Q: What does r2SCAN give for ω-RhCu2Al7?
A: The compression modulus is 125 GPa.

Q: What does r2SCAN+rVV10 give for KTlSiSe3 (C2/m)?
A: The theoretical density is 4.77 g/cm^3, the decomposition energy (negative if stable) is -3 meV atom⁻¹ and the energy of cohesion is 3.54 eV per atom.

Q: What does Boltzmann equation in the hybrid HSE06+D3 give for PdTeBr2 (P-1) (temperature: 300)?
A: The orientationally averaged κ_ph at T = 300 K from the BTE with HSE06 force constants is 1.72 W/mK, the smallest principal value of the HSE06 BTE lattice thermal conductivity tensor at 300 K is 0.95 W/mK, the lattice thermal conductivity anisotropy ratio κ_max/κ_min at 300 K (BTE, HSE06) is 3.23, the mean relative phonon linewidth at 300 K (BTE, HSE06) is 1.80 % and the off-diagonal share of the lattice thermal conductivity at 300 K in an HSE06 BTE calculation is 5.00 %.

Q: What does r2SCAN+U give for NiFe2O4 (P4122) (temperature: 300)?
A: The r2SCAN+U BTE 4ph share of heat-carrying phonon scattering at T = 300 K is 3.4 % and the thermal-conductivity-weighted median phonon mean free path Λ_50 at 300 K (Boltzmann transport, r2SCAN with Hubbard U) is 226.7 nm.

Task: estimate the r2SCAN with the coupling to phonons result for Tb6In2C (Fm-3m).
Answer: electronic specific heat coefficient γ calculated with r2SCAN 34.91 mJ/(mol K²)

Q: What does r2SCAN+rVV10 give for MgZnS2 (Pna21) (temperature: 300)?
A: The κ_L along c at 300 K (r2SCAN-BTE) is 13.21 W/mK.

Q: What does r2SCAN give for MgHfO3 (R3c)?
A: The G is 98 GPa and the tensile modulus is 247 GPa.

Task: estimate the r2SCAN+rVV10 result for RbCrSnS4 (Pm).
Answer: V/N 25 Å³/atom

Q: What does r2SCAN+rVV10 give for Ac3InS6 (Cmc21)?
A: The G is 21 GPa and the tensile modulus is 57 GPa.

Q: What does HSE06 give for Ba(BF4)F (Pmn21)?
A: The calculated band-gap energy is 10.0 eV.

Task: estimate the r2SCAN result for Ag4TeSe5 (I4/m).
Answer: V/N 22 Å³/atom

Task: estimate the r2SCAN result for Al2(CN2)3 (R-3c).
Answer: max. principal κ_L (300 K, BTE, r2SCAN) 19.02 W/mK